Formula & System & Theory & Remark & Log10 of an upper bound on the rate constant in s⁻¹ (300 °C, in 100 Pa of N2) \\
\hline
gas-phase reaction Rh(acac)(cod) → Rh(acac) + cod & acac: acetylacetonate, cod: 1,5-cyclooctadiene & a collision-limit estimate on ωB97M-V//PBE0-D3(BJ) with Lindemann falloff & not checked against measurements; unsure, as CCSD(T) disagrees; spin-contaminated; a ground state's spin is unsure & -10.9 \\
gas-phase reaction RhI3 → RhI2 + I & - & a collision-limit estimate on r2SCAN-D4//PBE0-D3(BJ) with Lindemann falloff & not checked against measurements; a ground state's spin is unsure; the products need a change of spin & -3.7 \\